| Formula | Symmetry | Functional | Result |
|---|---|---|---|
| Ca2Pt2O7 | Fd-3m | DFT-r2SCAN | DOS at EF with SOC 0.52 per eV per atom; cohesion energy calculated with SO coupling 4.74 eV atom⁻¹ |
| CaAu6Bi2 | P3m1, trigonal | DFT-r2SCAN | Drude plasma energy ħΩ_p 2.27 eV; r.m.s. Fermi speed 3.72 ×10⁵ m/s; interconnect figure of merit ρλ 38.4 ×10⁻¹⁶ Ω m²; lowest plasma frequency ωp 1.75 eV; maximum Drude plasma frequency 2.48 eV; ρλ product along the best axis 32.8 ×10⁻¹⁶ Ω m² |
| Ba2SrGa2O6 | I4/mmm, tetragonal | DFT-r2SCAN | EFG Vzz (Ba) 0.25 ×10²¹ V/m²; EFG asymmetry (Ba) 0.00; Ba quadrupolar coupling magnitude 1.44 MHz; highest-frequency Ba NQR line 0.719 MHz; EFG Vzz (Sr) -7.02 ×10²¹ V/m²; EFG asymmetry (Sr) 0.00 |
| BaYPt2 | P4/mmm, tetragonal | DFT-r2SCAN | L* (CIELAB colour) 76; a* 1; CIELAB yellow-blue coordinate b* -3; chroma in the CIE L*a*b* colour space 3 |